DFT results

- Al(N(CH$_{3}$)$_{2}$)F$_{2}$ adspecies on the Al-terminated (110) surface of Al$_{3}$Ti: rev-vdW-DF2 d$_{max}$(Al-F) within the adsorbate 1.86 Å